Computed values

In-site As near the HfO<sub>2</sub>/InAs(001) interface with indium-terminated InAs, 0.1 Å into the amorphous HfO2 from interface 2, the lower cation-terminated (001) face of InAs against HfO2, at a site bonded to 2 As + 3 O; HISS (remark: one site in one model; shallow levels aren't counted; includes a wider rearrangement of the stack); q (E<sub>VBM</sub> ≤ E<sub>F</sub> ≤ E<sub>CBM</sub>, InAs): 0.00 e
cubic ZnS (F-43m) doped with Cl on 1.56% of the S sites (4.0×10²⁰ cm⁻³), neutral dopants on a regular lattice, r2SCAN cell of the dopant-free crystal, SOC off; r2SCAN (remark: not checked against measurements); E<sub>F</sub> − E<sub>C</sub> (rigid-band approximation, undoped host at the same electron concentration): 0.732 eV; density of states at the Fermi energy for a rigid-band model of the pristine host with equal electron density: 1.1e+21 per eV per cm³
rhodium aluminide [Pm-3m], Fe diffusion by exchange with a vacancy, substitutional on the Rh site, paired with V_Rh; PBEsol on r2SCAN geometries (remark: not checked against measurements; an upper bound; activation energies built on it missed their lab check); migration barrier in all three dimensions: 3.91 eV; energy of the highest solute–vacancy exchange transition state above the lowest-energy solute–vacancy pair: 3.75 eV
4H-SiC(0001), with one OH on each top Si atom, ordered monolayer of the aminosilane C15H35NOSi (O-H* + R-SiMe2(NMe2) → O-SiMe2R* + HNMe2, R = 11-hydroxyundecyl); rev-vdW-DF2 (remark: not checked against measurements; on the hexagonally stacked one of this polytype's two terraces; a small difference, which magnifies errors); grafting energy per additional molecule between grafting densities of 2.44 and 3.05 nm⁻² (negative = favourable): -1.0 eV
α-quartz silicon dioxide, Hg atom occupying a Si lattice site (Hg<sub>Si</sub>), charge -1, spin 1/2, about C2 symmetry, nucleus: Si with 4 O at 1.58 to 1.64 Å, 3.38 Å from the atom with the most spin, mean of 2 alike; DD-PBE0 on HSE06 geometries (remark: the isotropic part lacks core polarization); Fermi-contact hyperfine coupling a for silicon-29: 8.82 MHz; axial component b of the ²⁹Si hyperfine tensor (A∥ = a + 2b): -1.34 MHz
initially bare Ge(100), with buckled dimers (p(2×2)), then modified (added F: 12.5 per nm²), recoil ejection of F from the surface, kick along the outward normal to the F atom, which has 1 F-Ge bond to the surface and is outermost, 1.28 nm² cell at 0 K, one trajectory after a recoil of 5.395 eV; r2SCAN molecular dynamics; potential energy gain after 7.74 fs: 1.71 eV; potential energy gain after 17.82 fs: 3.37 eV; potential energy gain after 31.9 fs: 4.18 eV; potential energy gain after 47.17 fs: 4.52 eV; potential energy gain after 70.05 fs: 4.65 eV
gaseous SiH2(NCMe), name: (acetonitrile)dihydridosilicon; binary-encounter-Bethe (BEB) theory on G0W0 levels//ωB97X-D3(BJ) (remark: not checked against measurements); Maxwellian electron-impact ionization rate coefficient at T<sub>e</sub> = 2 eV: 1.2e-15 m³/s; Maxwellian electron-impact ionization rate coefficient at T<sub>e</sub> = 3 eV: 6.2e-15 m³/s; Maxwellian electron-impact ionization rate coefficient at T<sub>e</sub> = 5 eV: 2.7e-14 m³/s; Maxwellian electron-impact ionization rate coefficient at T<sub>e</sub> = 10 eV: 1.1e-13 m³/s
the reaction Si2Cl6* → 2 SiCl3* on Co/Si-terminated CoSi(100) precovered with 2.6 CH2CHCH2 per nm², 1.17 nm² cell; rev-vdW-DF2; silicon–silicon distance in the transition structure (bond being broken): 3.81 angstrom; absolute value of the transition-state imaginary frequency, frozen slab: 71 cm^-1; net Bader charge of the adsorbate at the transition state: -0.87 e; ZPE correction to E<sub>a</sub>,fwd: -0.04 eV
junction of two fcc Rh(001) electrodes with 6.9 F atoms per nm² between them, bottom-to-top order, close-packed directions parallel; r2SCAN + Landauer transport (remark: this method missed its lab check on sharp joins of pure metals; an idealized interface; it has moments that may be an artifact); specific resistance: 0.378 fΩ m²; electron reflection coefficient R (mean): 47.2 %; area-normalized Landauer conductance: 1.250 ×10¹⁵ S/m²
wurtzite gallium(III) nitride, As–Be defect pair (As<sub>N</sub>–Be<sub>Ga</sub>), q = 0, S = 1/2, approximate Cs symmetry; PBEsol on HSE06 geometries; total spin population on the As atoms: 0.38 electrons; total spin population on the Be atoms: 0.07 electrons; total spin population on the Ga atoms: 0.09 electrons; total spin population on the N atoms: 0.46 electrons
Ir(111), with a quarter layer of O in fcc hollows (2×2), band of the Ru-C stretch of CH bonded to two C and Ru (one mode per cell) at the reacting site after the step RuCp2 → C10H9Ru* + H* (RuCp2 dissociates at a C-H bond of a ring), 1.0 nm² cell; rev-vdW-DF2 (remark: such values missed their lab check in r2SCAN+rVV10; the product may have lower forms); ν̃_harm: 421 cm^-1
pristine C54 TiSi<sub>2</sub>(001), S atom (bonded to C, and to Si and Ti of the surface) of intact adsorbed COS, surface concentration Γ = 0.64 nm⁻²; PBEsol ΔSCF on r2SCAN+rVV10 geometries (remark: its lab check passed, but had no case like this; the thin slab distorts; the surface is metastable, as it has a lower form; partly dissociated, with a bond stretched by over 18%); S 2p3/2 binding energy (referenced to the Fermi level, calibrated to one measured line): 162.32 eV